Simulation summary

Formula  Symmetry  System  Functional  Calculated bandgap energy [eV]
C15H26O3S  P1, No. 1  -  rVV10  4.2
HgZnSeTe  R3m, No. 160  -  DFT (LDA)  0.0
Au2In2Bi  P-3m1  on the lattice of Au2In2Sb  DFT-PBEsol  0.0
NbW2Ge2Si4  Fmm2, No. 42  uniaxial [010] strain of -2.25%, laterally clamped  HSE12+SOC  0.0
Zn2ScPN4  I-4, No. 82  -  DFT-HSE06  3.4
AuS2Cl  C2221, No. 20  +1% [100] uniaxial strain  r²SCAN+D3(BJ)  1.2
lead nickel fluoride (PbNi2F6)  P-31m, No. 162  -  DFT-PBEsol  1.3
C6H2F4O2  P21/c, No. 14  ε_biax = +3% in the (010) plane  DD-RSH-CAM  6.6